Calculated properties

- the reaction N2H4* + Cl* → NH2NH* + HCl* on Rh(211): harmonic transition-state theory on rev-vdW-DF2 (remark: this method missed its lab check on barriers; freeing the products takes more than this barrier; a reactant or product has no intact minimum) log10 of the forward reaction rate per site in s⁻¹ at unit coverages and 200 °C -2.5, log10 of the forward reaction rate per site in s⁻¹ at unit coverages and 300 °C 0.5, log10 of the forward reaction rate per site in s⁻¹ at unit coverages and 400 °C 2.5
- Al(CH3)Br2(ads) → Al(CH3)Br(ads) + Br(ads) on Al-terminated Al3Ti(110): harmonic transition-state theory on rev-vdW-DF2 (remark: this method missed its lab check on barriers) log10 k_f(200 °C) in s⁻¹ 11.2, log10 k_f(300 °C) in s⁻¹ 11.4, log10 k_f(400 °C) in s⁻¹ 11.6, 300 °C reverse rate constant per site at unit coverages, log10(k/s⁻¹) 12.3, log10 of the fraction of gas-phase collisions with the surface that lead to reaction at 300 °C 0.0
- the reaction BHOH* → BOH* + H* on Mo(110): harmonic transition-state theory on optB88-vdW//rev-vdW-DF2 (remark: the same calculation in rev-vdW-DF2 missed its lab check on barriers) log10 k_f(200 °C) in s⁻¹ 12.2, log10 k_f(300 °C) in s⁻¹ 12.4, log10 k_f(400 °C) in s⁻¹ 12.5, 300 °C reverse rate constant per site at unit coverages, log10(k/s⁻¹) 10.1
- breakdown of CHCN already adsorbed on cobalt (0001) into CH* and CN*: harmonic transition-state theory on rev-vdW-DF2 (remark: this method missed its lab check on barriers) log10 k_f(200 °C) in s⁻¹ 6.1, log10 k_f(300 °C) in s⁻¹ 7.2, log10 k_f(400 °C) in s⁻¹ 8.0, 300 °C reverse rate constant per site at unit coverages, log10(k/s⁻¹) 4.1